First-principles data

RPBE predicts that the (100) surface of Mg5ZnO6 (space group C2/m) (12.7 Å film) has a calculated smallest direct gap of 3.771 eV.
DFT-PBEsol gives Mg4SiGe (space group R-3m) (remark: doubtful: it includes the strain energy of another functional's geometry) a formation energy of -0.21 eV per atom.
PW91 gives Ga substituting for Ge (site 3 of 3) in Ge3Si5 (space group R3m) (1 in 12) (remark: doubtful: it includes the strain energy of another functional's geometry) a substitution energy E_sub of 0.40 eV.
DFT-PBE gives a (100) film of Nb2Mo3 (about 13 Å thick ({211} on the underlying cubic axes), with W for the outermost Mo) an average nearest-neighbor distance of 2.656 angstrom, a thickness excluding van der Waals radii of 11.41 angstrom and a nearest-neighbour separation between a substitutional atom and the host film of 2.542 angstrom.
DFT-PBE gives the (100) surface of YInN2 (space group P4/nmm) (5.2 Å film) a surface energy σ of 1.90 J/m2.
HSE06@PBE gives a 2D sheet of IOY (space group P4/nmm, #129) (3 monolayers) an electron affinity (EA) of 2.26 eV.
DFT-PBEsol gives the (001) facet of Co₄Fe (space group C2/m, #12) (thickness t = 5.3 Å) a calculated electronic band gap of 0.00 eV.
SCAN gives the neutral Ge vacancy (site 2 of 4) in Ge₂SSe₃Sn₂ (space group Pm, #6) (relative to the pure elements, supercell of 32 atoms) (remark: doubtful: it includes the strain energy of another functional's geometry) a formation energy E_f of 1.32 eV.
RPBE+D3 predicts that the (11-20) facet of AsBeK₄P (space group R3m, #160) (thickness t = 14.2 Å) has a calculated smallest direct gap of 0.466 eV.
DFT-PBE gives the (110) surface of HfTaC2 (space group P4/mmm) (4.5 Å film) a workfunction of 2.98 eV.
HSE06@PBE gives the (11-20) facet of HgSSeZn (space group R3m, #160) (thickness t = 6.1 Å) a calculated electronic band gap of 2.22 eV.
DFT (r2SCAN) predicts that the (0001) facet of beta-N₄Si₃ (thickness t = 4.4 Å) has an ionisation energy of 6.03 eV.